Task: estimate the scalar-relativistic r2SCAN result for an isolated Sn⁰–Re⁰ atom pair (for the lowest state found, signed by the polarity of the rhenium end).
Answer: dipole moment (1.5 Å apart) -0.30 D, dipole moment (1.6 Å apart) -0.20 D, dipole moment (1.8 Å apart) 0.52 D, dipole moment (2 Å apart) 1.34 D, dipole moment (2.2 Å apart) 1.55 D and dipole moment (2.4 Å apart) 1.62 D

Task: estimate the scalar-relativistic r2SCAN result for an isolated K⁰–Ti⁰ atom pair (for the lowest state found, signed by the polarity of the titanium end).
Answer: dipole moment (1.8 Å apart) -2.93 D, dipole moment (2 Å apart) -3.93 D, dipole moment (2.2 Å apart) -4.51 D, dipole moment (2.4 Å apart) -4.87 D, dipole moment (2.6 Å apart) -5.12 D and dipole moment (2.8 Å apart) -5.25 D

Q: What does PBE0-D3(BJ) give for gaseous WO2F?
A: The dipole moment is 2.22 D, the HOMO energy is -8.05 eV, the theoretical HOMO-LUMO gap is 4.03 eV, the zero-point energy is 20.7 kJ/mol and the standard entropy at 298 K is 316 J/(mol K).

Task: estimate the rev-vdW-DF2 result for gaseous SiI4 (from the crystal with space group Pa-3, 8 formula units per primitive cell).
Answer: dipole moment 0.00 D, lowest harmonic wavenumber 55 cm-1 and mean Si-I bond length 2.454 Å

Q: What does scalar-relativistic r2SCAN give for an isolated Sc⁰–Mn⁰ atom pair (for the lowest state found, signed by the polarity of the manganese end)?
A: The dipole moment (1.8 Å apart) is -1.22 D and the dipole moment (2 Å apart) is -1.89 D.

Task: estimate the ωB97X-D3(BJ) result for gaseous HfF4.
Answer: dipole moment 0.01 D

Q: What does scalar-relativistic r2SCAN give for an isolated He⁰–Se⁰ atom pair (for the lowest state found, signed by the polarity of the selenium end)?
A: The dipole moment (0.07 Å apart) is -0.44 D, the dipole moment (0.1 Å apart) is -0.29 D, the dipole moment (0.125 Å apart) is -0.20 D, the dipole moment (0.15 Å apart) is -0.19 D, the dipole moment (0.2 Å apart) is -0.28 D and the dipole moment (0.25 Å apart) is -0.39 D.

Task: estimate the scalar-relativistic r2SCAN result for an isolated pair of neutral S and Hf atoms (lowest electronic state found, positive if the Hf end is positive).
Answer: dipole moment (2 Å apart) 3.72 D

Q: What does scalar-relativistic r2SCAN give for an isolated Mo⁰–Ba⁰ atom pair (for the lowest state found, signed by the polarity of the barium end)?
A: The dipole moment (2.4 Å apart) is 5.06 D and the dipole moment (2.6 Å apart) is 3.43 D.

Task: estimate the PBE0-D3(BJ) result for gaseous AuCl(C2Me2) (C2Me2: 2-butyne).
Answer: dipole moment 6.92 D, HOMO energy -6.94 eV, theoretical HOMO-LUMO gap 5.88 eV, zero-point energy 228.7 kJ/mol, standard entropy at 298 K 393 J/(mol K) and harmonic wavenumber of the strongest infrared band 1048 cm-1

Task: estimate the ωB97M-V without VV10//ωB97X-D3(BJ) result for gaseous Mo(allyl) (name: (allyl)molybdenum).
Answer: dipole moment 3.38 D

Q: What does ωB97X-D3(BJ) give for gaseous PtH(SiH3)(acac)2 (acac: acetylacetonate)?
A: The dipole moment is 3.11 D.